Calculated properties

α-AlF$_{3}$(01-12), six-coordinated site, reaction Al* + 3 F* + 3 Htfac(g) → Al vacancy + Al(tfac)3(g) + 3 HF(g) (tfac = trifluoroacetylacetonate) at a top Al atom (originally bonded to 6 F), 1.92 nm² cell / RPBE//r2SCAN+rVV10 (remark: r2SCAN+rVV10 missed its lab check on which materials etch) / overall reaction energy per atom removed 3.07 eV
V_O + N near the interface of a-SiO$_{2}$ on a-InGaZnO$_{4}$ (model 2), 0.5 Å into the amorphous InGaZnO4 from interface 2 / DFT-HSE06 (remark: one site in one model; this method missed its lab check) / isotropic hyperfine coupling constant A$_{iso}$ of the 14N nucleus with the most spin density, charge state +4 47.3 MHz
gaseous NiCl2(tmeda)⁺, cation of: dichloro(tetramethylethylenediamine)nickel / ωB97M-V//ωB97X-D3(BJ) (remark: a ground state's spin is unsure) / 2S+1 (ground state) 4
amorphous In-Ga oxide (In:Ga = 1:1), O atom (bonded to 2 In and 1 Ga; 2.84 Å from the defect) at an O vacancy holding one H (charge -1; as H on metal; the missing O was bonded to 4 In; nearest metals In at 2.0 Å, In at 2.1 Å, In at 2.3 Å, In at 2.4 Å and In at 3.8 Å) / DFT-r2SCAN (remark: such values missed their lab check; a learned potential made the glass; it may ionize in a larger cell; metals trap two of the electrons, and in HSE06 such forms are almost never as stable as charge +1) / nuclear quadrupole coupling constant C_Q of ¹⁷O 5.01 MHz / EFG asymmetry parameter η 0.09
exit-channel complex of the protolysis Hf(CH$_{3}$O)$_{4}$(g) + PH$_{3}$(g) → Hf(CH$_{3}$O)$_{3}$(PH$_{2}$)(g) + CH$_{3}$OH(g), singlet / ωB97M-V//ωB97X-D3(BJ) (remark: not checked against measurements) / enthalpy minus the summed enthalpies of the isolated reactants, all at 298 K 55.1 kJ/mol
amorphous InGaZnO$_{4}$ with a surface OH density of 6.9 nm⁻², band of the O-H stretch of hydrogen-bonded OH bonded to two Zn (one mode per cell) at the reacting site before the step O-AlCl2* + H2O → O-AlCl(OH)* + HCl (earlier: AlCl3 monomer binds at O-H and loses Cl as HCl), 1.2 nm² cell / r2SCAN+rVV10 (remark: such values missed their lab check in r2SCAN+rVV10; one small patch, and a learned potential made the glass) / harmonic vibrational frequency 3651 cm-1 / vibrational wavenumber in the harmonic approximation with hydrogen exchanged for deuterium 2658 cm-1
outward diffusion of O at the TiN(100) surface, the most weakly bound atom of an adsorbed layer of 5.6 O atoms/nm² (4 per cell), with the others left on the surface, from its most stable site 2.15 to 4.3 Å deep to that up to 2.15 Å deep / BEEF-vdW on rescaled rev-vdW-DF2 geometries (remark: not checked against measurements; metastable, as a structure with a displaced host atom lies over 1 eV lower; the saddle leads to a state with a displaced host atom; not the effective barrier, as the route passes a lower minimum that would trap the atom) / energy of the saddle point relative to the starting site, without zero-point energy 1.20 eV
alpha-quartz germanium dioxide (space group No. 152), F hopping between interstitial positions, path: the lowest for long-range travel along one line, charge +1 / DFT-r2SCAN (remark: a rival form or path lies close; not checked against measurements) / migration volume (positive if pressure raises the barrier) 3.5 Å³ / biaxial strain sensitivity of the activation energy for migration, (001) plane, tension positive 3 meV/% / minimum strain derivative of the migration barrier over orientations, uniaxial stress along [100] (tensile strain positive) -13 meV/% / highest change in migration barrier per unit tensile strain over all orientations, uniaxial stress along [100] 28 meV/%
gas-phase ligand exchange WH2Cp2 + AlI3 → WHCp2I + AlHI2 / transition-state theory with Eckart tunneling on ωB97M-V//ωB97X-D3(BJ) (remark: not checked against measurements; the pair may be trapped as a complex) / log10 of the high-pressure-limit rate constant (cm³ molecule⁻¹ s⁻¹) at 100 °C -20.7 / log10 of the high-pressure-limit rate constant (cm³ molecule⁻¹ s⁻¹) at 200 °C -19.8 / log10 of the high-pressure-limit rate constant (cm³ molecule⁻¹ s⁻¹) at 300 °C -19.1 / log10 of the high-pressure-limit rate constant (cm³ molecule⁻¹ s⁻¹) at 400 °C -18.7
amorphous-phase ZrSiO$_{4}$, one Kr atom, at one cell's bottleneck, in a ring of 5 Zr, 4 Si and 9 O atoms, centred 1.84 Å from the nearest atom of the undisturbed glass, closest contact Kr to O 2.63 Å / r2SCAN+rVV10 (remark: not checked against measurements; a learned potential made the glass; bonds of the glass change) / permeation activation energy E$_{P}$ (maximum along the most favorable pathway through the glass, measured from the free gas) 2.15 eV / E$_{a}$ for diffusion (highest transition state on the easiest route through the glass vs. the most stable site) 1.64 eV / ΔE$_{ZPE}$ for the barrier to permeation 0.02 eV
gaseous PbH2, name: lead dihydride / binary-encounter-Bethe (BEB) theory on G0W0 levels//ωB97X-D3(BJ) (remark: not checked against measurements; too low, as an outer core shell is left out) / ionization rate constant K$_{iz}$ for Maxwellian electrons at T$_{e}$ = 2 eV 5e-16 m³/s / ionization rate constant K$_{iz}$ for Maxwellian electrons at T$_{e}$ = 3 eV 3.2e-15 m³/s / ionization rate constant K$_{iz}$ for Maxwellian electrons at T$_{e}$ = 5 eV 1.6e-14 m³/s / ionization rate constant K$_{iz}$ for Maxwellian electrons at T$_{e}$ = 10 eV 6.1e-14 m³/s
reaction Ti(N(CH3)2)2Cl2* → Ti(CH3NCH2)(N(CH3)2)Cl2* + H* on Al-terminated Al3Ti(110) precovered with 7.1 CH3 per nm², 1.4 nm² cell / rev-vdW-DF2 (remark: this method missed its lab check on clean surfaces' barriers; an adsorbed state may be short-lived; the layer has a lower arrangement that the search missed; the program warned about an electronic state; the search may have missed a lower arrangement of the layer; the layer is metastable) / energy barrier for the surface reaction from the adsorbed initial state 1.87 eV
aqueous equilibrium [La(SO$_{4}$)(H$_{2}$O)$_{8}$]⁺ + SO$_{4}$²⁻ ⇌ [La(SO$_{4}$)$_{2}$(H$_{2}$O)$_{7}$]⁻ + H$_{2}$O, ligand, in any protonation state: sulfate / ωB97M-V/C-PCM//B3LYP-D4 with no outer waters (remark: the same calculation in ωB97M-V/SMD missed its lab check) / base-10 logarithm of the binding constant K at 25 °C 14.2
zinc-blende GaAs (space group F-43m), Bi on Ga's site, net spin 0 μB at charge +2 and 1 μB at charge +1 / DFT-r2SCAN (remark: such values missed their lab check) / ΔE$_{rel}$ at q = +2, initial geometry q = +1 0.11 eV / Huang–Rhys factor S for relaxation in charge state +2 from the geometry of charge state +1 5.3 / accepting-mode phonon energy ħΩ for charge state +2, along the +2/+1 configuration coordinate 20 meV / ΔE$_{rel}$ at q = +1, initial geometry q = +2 0.12 eV / Huang–Rhys factor S for relaxation in charge state +1 from the geometry of charge state +2 5.5 / accepting-mode phonon energy ħΩ for charge state +1, along the +2/+1 configuration coordinate 20 meV
amorphous In-Ga oxide (In:Ga = 1:5), O atom (bonded to 1 In and 2 Ga; 2.40 Å from the defect) at an O vacancy holding one H (charge -1; as H on metal; the missing O was bonded to 1 In and 2 Ga; nearest metals Ga at 1.6 Å, In at 1.7 Å, Ga at 2.2 Å, Ga at 3.3 Å and In at 3.4 Å) / HSE06 on r2SCAN geometries (remark: such values missed their lab check; a learned potential made the glass; metals trap two of the electrons, and in HSE06 such forms are almost never as stable as charge +1; includes a lasting rearrangement of the glass) / nuclear quadrupole coupling constant C_Q of ¹⁷O 6.17 MHz
dissociation of adsorbed HCHO into adsorbed HCO and H on Ir(111) at an EtCp precoverage of 1.9 nm⁻², 1.61 nm² cell / r2SCAN+rVV10//rev-vdW-DF2 (remark: the same calculation in rev-vdW-DF2 missed its lab check on clean surfaces' barriers; any barrier to entering the layer is left out; the saddle is mainly another motion than the bond's breaking) / transition-state level on the energy profile, with the gas-phase reactant as zero -1.13 eV